When monoclinic V2GeSi3 in C2 is calculated with r2SCAN meta-GGA, the mean distance from the V site to its 10 nearest neighbours is 2.604 Å.
We ran DFT (PBEsol) on monoclinic PtAg3Sn4 in P2/m and found that its lattice constant a is 5.556 Å, its lattice constant b is 4.252 Å, its lattice constant c is 7.358 Å, its density is 9.490 g/cm³, its mean distance to the nearest neighbour is 2.753 Å and its β of the conventional cell is 90.04 °.
We ran PET-OMat-S (machine-learned potential) on TiNb2N3 in P-3m1 and found that its elastic constant C44 is 156.1 GPa, its Poisson's ratio (Hill average) is 0.331, its longitudinal speed of sound in a polycrystal is 7.498 km/s, its transverse speed of sound in a polycrystal is 3.766 km/s and its elastic Debye temperature is 573.2 K.
When rhombohedral Mg2SnSiO6 in R3 is calculated with rigid-ion Morse (force field), the elastic constant C44 is 51.60 GPa, the Poisson's ratio (Hill average) is 0.302, the longitudinal speed of sound in a polycrystal is 7.477 km/s, the transverse speed of sound in a polycrystal is 3.980 km/s and the elastic Debye temperature is 608.1 K.
When tetragonal SrPbRu2O6 in I-42m is calculated with DFT (PBEsol), the net magnetic moment is 0.34 μB per atom.
We ran PET-MAD-S 1.6 (machine-learned potential) on rhombohedral PbZnS2 in R3m and found that its lowest optical phonon at the zone centre (negative if imaginary) is -41.62 cm⁻¹.
We ran PW91 on Sr2ZrTiO6 in P4/mcc and found that its formation energy is -3.39 eV per atom.
We ran PBE+D3(BJ) on InAl2P3 in P3m1 (at 6 GPa) and found that its calculated band gap is 1.04 eV.